LiCu2VS4 in P222, temperature: 300
functional: Boltzmann equation in r2SCAN
mean κ_lat at T = 300 K obtained by solving the phonon Boltzmann equation with r2SCAN force constants: 5.41 W/(m K)
smallest principal value of the lattice thermal conductivity tensor at 300 K calculated with the r²SCAN functional: 1.39 W/(m K)
maximum-to-minimum directional phonon thermal conductivity ratio at 300 K from the r²SCAN functional: 6.3
mean phonon Γ/ω (r2SCAN, 300 K): 2.8 %
fraction of the phonon thermal conductivity carried by interband tunneling at 300 K (r2SCAN BTE): 2.76 %

Lu2Bi2Ti3O12 in P21/c
functional: r2SCAN+U
average volume per atom: 12.2 A^3/atom

Cd4Mn8Se3S9 in P-4m2
functional: DFT (r2SCAN)
formation energy per atom: -0.99 eV per atom

CuPtO2 in Pmna, temperature: 300
functional: hybrid DFT (HSE06)
remark: without scattering by spins
highest principal lattice thermal conductivity at 300 K from the Peierls–Boltzmann equation with the HSE06 hybrid functional: 71.62 W/(m K)
average lattice thermal conductivity without isotope scattering at 300 K from the Boltzmann transport equation using HSE06: 68.22 W/(m K)
lattice thermal conductivity κa at 300 K (Boltzmann transport, HSE06 hybrid functional): 71.32 W/(m K)
lattice thermal conductivity κb at 300 K from HSE06 BTE calculations: 56.35 W/(m K)
BTE-predicted c-direction phonon thermal conductivity κph at 300 K in HSE06: 71.62 W/(m K)

Li2PtGe2 in R-3m
functional: DFT-PBEsol
mass per unit volume: 8.31 g/cc
energy above the convex hull of competing phases: 26 meV/atom
D(EF): 0.28 per eV per atom

RbAuZn in P-3m1
functional: DFT (r2SCAN)
average volume per atom: 31.3 A^3/atom

K2HgCl4 in Cmmm
functional: r2SCAN+rVV10
highest Γ-point phonon frequency without LO–TO splitting: 202 cm⁻¹
wavenumber of the most intense Raman band in the 120–400 cm⁻¹ region: 201 cm⁻¹
scattering efficiency S of the strongest band at Raman shifts from 120 to 400 cm⁻¹: 149.7 10⁻⁹ per cm and steradian
integrated intensity of the strongest Raman peak between 120 and 400 cm⁻¹ relative to the whole spectrum: 59 %
combined scattering efficiency of all Raman peaks from 120 to 400 cm⁻¹ (longitudinal optical phonons omitted): 205.6 10⁻⁹ per cm and steradian

MoO3 in Ama2
functional: r2SCAN+U
magnetic moment: 0.00 μB/atom